compound; space group; system; functional; remark; result
otherwise H-terminated GaN(0001) with one Sc atom substituted at the nearest equivalent top-layer site not bonded to the reaction site; -; "reaction NH3(g) + CH3* → NH2* + CH4(g) (exchange with a surface group; the molecule's H atom bonds to the surface group's C atom, and the rest of the molecule stays on the surface) at a surface Ga atom, 0.75 ML H coverage, H on an adjacent Ga, 1.05 nm² surface cell"; rev-vdW-DF2//r²SCAN+rVV10; "not checked against measurements; the barrier may be largely the molecule's release from another site; the surface rearranged as it relaxed"; "activation energy with respect to the adsorbed reactant 1.58 eV; ΔETS with reactants at infinite separation as reference 0.68 eV; Ea,rev (from adsorbed products) 0.23 eV"
OH adsorbed on hydroxylated monoclinic ZrO2(-111), with 4.5 bridging OH per nm²; -; molecular adsorption, coverage 0.75 nm⁻²; HSE06-D3//r²SCAN+rVV10; not checked against measurements; adsorbate binding energy Eb (more negative = stronger binding) -1.38 eV
electron-impact ion-pair formation from gas-phase SnH(NH2) giving Sn(NH2)⁺ and H⁻; -; -; PBE0-D3(BJ)//ωB97X-D3(BJ); not checked against measurements; reaction threshold energy from thermochemistry at 0 K 8.65 eV
decomposition of Si2* to 2 Si* on Al-terminated RuAl(100); -; -; harmonic transition-state theory on rev-vdW-DF2; this method missed its lab check on barriers; "lg(k_fwd/s⁻¹) at 200 °C 3.5; lg(k_fwd/s⁻¹) at 300 °C 5.0; lg(k_fwd/s⁻¹) at 400 °C 6.1; base-10 logarithm of the per-site reverse rate constant in s⁻¹ at 300 °C and unit coverages 6.3"
Al1 Sb1; F-43m, #216; Zn atom occupying an Al lattice site, defect charge -1, carrier-phonon scattering not included; r²SCAN + T-matrix and Boltzmann transport; "this method missed its lab check on dopants that give free carriers; the defect's scattering is probably a little low"; "κL at 300 K with 1 × 10¹⁷ defects/cm³ 62.8 W/mK; phononic thermal conductivity at 300 K with 1 × 10¹⁸ defects per cubic centimeter 62.3 W/mK; phononic thermal conductivity at 300 K with 1 × 10¹⁹ defects per cubic centimetre 58.0 W/mK; lattice thermal conductivity (LTC) with 1 × 10^20 defects/cm^3 at T = 300 K 39.8 W/mK; phonon thermal conductivity at 300 K and a defect density of 1 × 10²¹ cm⁻³ 18.3 W/mK"
ZnO(0001) (wurtzite, hydroxylated, 5.6 bridging OH/nm²); -; "S atom (in C2H5S; bonded to C, and to Zn of the surface; accepting an H bond from O) of reacted EtSH (split into C2H5S (on Zn) and H (on O)), coverage = 0.92/nm2"; r²SCAN on r²SCAN+rVV10 geometries; "the slab has an unscreened polarization field; other products may be lower"; "ground-state Bader charge of S -0.56 e; atoms-in-molecules (AIM) charge on S with the core vacancy present and its charge counted -0.30 e; change in adsorbate Bader electron population from the ground state to the core-hole state (overestimates electron transfer) 0.32"
oxygen vacancy in amorphous In–Ga–Zn–O (In:Ga:Zn = 1:3:6); -; structure 3, 154 atoms per cell; DD-PBE0 + transition-state theory with r²SCAN prefactors; "a learned potential made the glass; not checked against measurements; the highest saddle's energy is only estimated"; "lg(D / cm² s⁻¹) at 100 °C, Fermi level at EC, with trapping at charge 0 -35.7; lg(D / cm² s⁻¹) at 200 °C, Fermi level at EC, with trapping at charge 0 -28.1; lg(D / cm² s⁻¹) at 300 °C, Fermi level at EC, with trapping at charge 0 -23.1; lg(D / cm² s⁻¹) at 400 °C, Fermi level at EC, with trapping at charge 0 -19.5"
wurtzite GaN; P63mc; interstitial Cu, charge +1, atom: N with 4 Ga at 1.94 to 2.05 Å and 1 Cu at 2.00 Å, 2.0 Å from the defect; HSE06 ΔSCF on r²SCAN geometries; such values missed their lab check; N 1s BE shift vs. pristine crystal 0.59 eV